V8O in P42/mnm, temperature: 300
functional: Boltzmann equation in PET-MAD, on a structure that the potential relaxed and DFT didn't
remark: without scattering by electrons; metallic, and in good metals electrons carry most of the heat; the lattice part leaves out scattering by electrons, so may be too high
MLIP-BTE ⟨κ_lat⟩ at 300 K: 24.66 W/mK
MLIP-BTE lattice thermal conductivity κL in the best-conducting direction at 300 K: 32.23 W/mK
lowest principal lattice thermal conductivity (LTC) at 300 K from a phonon BTE calculation with a machine learning potential (MLP): 20.87 W/mK
ratio of largest to smallest principal lattice thermal conductivity at 300 K from the phonon Boltzmann equation with a machine-learnt potential: 1.54
average lattice thermal conductivity without isotope scattering at 300 K from the Boltzmann transport equation with a machine-learned interatomic potential: 24.67 W/mK
a-axis lattice thermal conductivity at 300 K (BTE, machine-learned potential): 20.87 W/mK

MgTe in #216, temperature: 300
functional: Boltzmann equation in PET-MAD, on a structure that the potential relaxed and DFT didn't
MLIP-BTE ⟨κ_lat⟩ at 300 K: 16.90 W/mK
MLIP-BTE lattice thermal conductivity κL in the best-conducting direction at 300 K: 16.90 W/mK
lowest principal lattice thermal conductivity (LTC) at 300 K from a phonon BTE calculation with a machine learning potential (MLP): 16.90 W/mK
ratio of largest to smallest principal lattice thermal conductivity at 300 K from the phonon Boltzmann equation with a machine-learnt potential: 1.00
average lattice thermal conductivity without isotope scattering at 300 K from the Boltzmann transport equation with a machine-learned interatomic potential: 17.71 W/mK
avg. phonon linewidth/frequency (300 K, BTE, ML potential): 0.90 %